DFT results

| Formula | Space group | Functional | Result |
|---|---|---|---|
| Nb2CuP | P2_1/m | r2SCAN meta-GGA | CIELAB lightness L* 77; color coordinate a* 1; CIELAB b* 1; C* (CIELAB color) 2 |
| Rb2TaOCl5 | I4mm | r²SCAN+rVV10 | electron band mass 1.60 m0 |
| La3Co2In4 | P-6 | r2SCAN meta-GGA | Fermi-level density of states 0.30 per eV per atom |
| Ir2ZnSn2 | Immm | r2SCAN meta-GGA | reflectivity for light of wavelength 450 nm 38 %; reflectivity for light of wavelength 550 nm 41 %; reflectivity for light of wavelength 633 nm 49 %; reflectivity for light of wavelength 650 nm 51 % |
| Sr2Au2Zn | Immm | r2SCAN meta-GGA | real part of the dielectric function at 633 nm -14; imaginary dielectric function ε_2(633 nm) 9.7 |
| CuCoTe4 | C2/m | r2SCAN meta-GGA | Cu 3d partial density of states at the Fermi level per eV per Cu atom 0.12; Co 3d partial density of states at the Fermi level per eV per Co atom 0.46; Te 5s partial density of states at the Fermi level per eV per Te atom 0.019; Te 5p partial density of states at the Fermi level per eV per Te atom 0.38 |
| ZnTi2O2(PO4)2 | Fdd2 | r2SCAN meta-GGA | electron effective mass along the c axis 7.1 m0; electron effective mass along a 7.4 m0 |
| BaLaMnN4 | P21/m | r²SCAN + spin-orbit coupling | valence-band spin splitting 0.00 meV; valence-band spin-splitting coefficient α 0.00 eV Å; conduction-band spin splitting 0.00 meV; spin-splitting coefficient α for conduction electrons 0.00 eV Å |